| Crystal | Symmetry | Case | Theory | Remark | Result |
|---|---|---|---|---|---|
| HfSn3O8 | Pm | - | r2SCAN | without LO-TO splitting | maximum zone-center phonon frequency (no LO-TO splitting) 761 cm-1 |
| Al1 As3 Ga1 In1 | P3m1 | - | PET-OMat-S (machine-learned potential) | - | E_form -0.3 eV/atom |
| Li2Bi2O2SSe | P4mm | - | BEEF-vdW | - | reciprocal of the direction-averaged inverse hole effective mass 0.836 mₑ |
| As6 B2 Ga1 In3 | P3m1 | - | r2SCAN+D4 | - | volume per atom 22 Å³ per atom |
| Ga1 Pr1 Se2 | Pm | - | HSE06 | - | highest spin magnetic moment among all atomic sites 1.914 Bohr magnetons |
| Ca2 Cu1 Ga1 Rh1 | Imm2 | at 2 GPa | r2SCAN | - | computed energy band gap 0.0 eV |
| Mg3HgS4 | Cmmm | - | SevenNet-l3i5 (machine-learned potential) | doubtful: the cell is unstable against strain in DFT | compression modulus 74 GPa |
| In5 P2 Sb3 | I-4m2 | - | HSE06 | - | computed energy band gap 0.3 eV |